Calculations on a (100)-oriented surface of orthorhombic Mg$_2$Rh$_3$In intermetallic [Cmmm, orthorhombic] (11.0 Å thick film) with PBEsol yield an E$_{surf}$ of 1.78 J/m^2.

Calculations on a (010)-oriented surface of monoclinic Co$_2$AgCu$_2$Al$_5$ intermetallic [Cm, monoclinic] (6.0 Å thick film) with r²SCAN yield an E$_{surf}$ of 1.63 J/m^2.

With PBEsol, we obtain for the (11$\bar{2}$0) rhombohedral HgInPSe surface [R3m, rhombohedral] (6.3 Å thick film) an E$_{surf}$ of 0.46 J/m^2.

With r2SCAN+SOC, we obtain for the (100) surface of Hf3ZnGa3 [C2/m] (9.5 Å film) (remark: doubtful: it includes the strain energy of another functional's geometry) an E$_{surf}$ of 1.87 J/m^2.

With PET-OMat-S (machine-learned potential), we obtain for a (0001)-oriented surface of rhombohedral MnFe$_2$Ni$_2$ intermetallic [R$\bar{3}$m, rhombohedral] (12.0 Å thick film) an E$_{surf}$ of 2.31 J/m^2.

With r2SCAN+SOC, we obtain for a (010)-oriented surface of monoclinic Y$_2$RhSn intermetallic [P2$_1$/m, monoclinic] (7.7 Å thick film) (remark: doubtful: it includes the strain energy of another functional's geometry) an E$_{surf}$ of 1.24 J/m^2.

Calculations on a (100)-oriented surface of monoclinic Fe$_4$Pt$_2$Pd$_3$ intermetallic [C2/m, monoclinic] (12.0 Å thick film) with HSE06 (remark: doubtful: it includes the strain energy of another functional's geometry) yield an E$_{surf}$ of 1.82 J/m^2.

Calculations on the (110) surface of Pd2NiAu3Sn6 [C2/m] (8.1 Å film) with PBEsol yield an E$_{surf}$ of 1.01 J/m^2.

With PBEsol, we obtain for the (10-10) surface of LaIr [P63/mmc] (7.7 Å film) an E$_{surf}$ of 1.00 J/m^2.

With PBEsol, we obtain for a (001)-oriented surface of cubic BaNiSn intermetallic [P2$_1$3, cubic] (3.4 Å thick film) an E$_{surf}$ of 0.85 J/m^2.

Calculations on a (010)-oriented surface of monoclinic CdHg$_4$ZnS$_6$ (cadmium mercury zinc sulfide) [Cm, monoclinic] (6.1 Å thick film) with PET-OMat-S (machine-learned potential) yield an E$_{surf}$ of 0.22 J/m^2.

With r2SCAN+SOC, we obtain for the (10-10) surface of ScZnIn [P-62m] (13.1 Å film) (remark: doubtful: it includes the strain energy of another functional's geometry) an E$_{surf}$ of 1.19 J/m^2.

Calculations on a (11$\bar{2}$0)-oriented surface of hexagonal NbCu$_2$ intermetallic [P6/mmm, hexagonal] (8.5 Å thick film) with r2SCAN+SOC yield an E$_{surf}$ of 2.40 J/m^2.

Calculations on the (100) tetragonal Ga$_2$SbS$_4$ surface [I4/m, tetragonal] (3.6 Å thick film) with MACE-MPA-0 (machine-learned potential) yield an E$_{surf}$ of 0.26 J/m^2.

Calculations on a (0001)-oriented surface of rhombohedral Nb$_4$VSn$_2$ intermetallic [R$\bar{3}$m, rhombohedral] (13.1 Å thick film) with PBEsol yield an E$_{surf}$ of 2.73 J/m^2.

With mBEEF, we obtain for a (100)-oriented surface of monoclinic SrRuSi$_2$ (strontium ruthenium silicide) [P2$_1$/m, monoclinic] (9.0 Å thick film) (remark: doubtful: it includes the strain energy of another functional's geometry) an E$_{surf}$ of 1.00 J/m^2.

Calculations on a (100)-oriented surface of tetragonal Ta$_8$Pd intermetallic [I4/mmm, tetragonal] (19.3 Å thick film) with PBEsol yield an E$_{surf}$ of 3.38 J/m^2.

Calculations on a (100)-oriented surface of monoclinic Nb$_3$Rh$_7$ intermetallic [C2/m, monoclinic] (20.6 Å thick film) with r2SCAN+D3(BJ)-ATM yield an E$_{surf}$ of 2.75 J/m^2.

With r²SCAN, we obtain for a (11$\bar{2}$0)-oriented surface of trigonal Mn$_2$Rh$_3$Sb (manganese rhodium antimonide) [P$\bar{3}$m1, trigonal] (8.7 Å thick film) an E$_{surf}$ of 1.56 J/m^2.

With HSE06, we obtain for a (101)-oriented surface of tetragonal Hf$_4$NbZn$_5$ intermetallic [P4/mmm, tetragonal] (6.5 Å thick film) (remark: doubtful: it includes the strain energy of another functional's geometry) an E$_{surf}$ of 1.98 J/m^2.

Calculations on a (110)-oriented surface of cubic RuPdGa$_2$ intermetallic [Fm$\bar{3}$m, cubic] (4.3 Å thick film) with HSEsol (remark: doubtful: it includes the strain energy of another functional's geometry) yield an E$_{surf}$ of 1.67 J/m^2.

Calculations on a (110)-oriented surface of cubic CrIrGa$_2$ intermetallic [Fm$\bar{3}$m, cubic] (8.5 Å thick film) with PBEsol yield an E$_{surf}$ of 1.38 J/m^2.

With PBEsol, we obtain for a (110)-oriented surface of orthorhombic Tl$_2$Pd$_3$Se$_4$ (thallium palladium selenide) [Fmmm, orthorhombic] (10.8 Å thick film) an E$_{surf}$ of 0.62 J/m^2.

Calculations on the (100) tetragonal Ga$_4$GeSb$_2$Te surface [I$\bar{4}$2m, tetragonal] (15.1 Å thick film) with PBEsol yield an E$_{surf}$ of 0.78 J/m^2.